crystal, space group, functional, ΔEf [eV per atom]
monoclinic IrNi7GeSi7, "Pm, #6", DFT-PBEsol, -0.58
hexagonal YPd2Sn, "P6_3/mmc, #194", r2SCAN+SOC, -0.92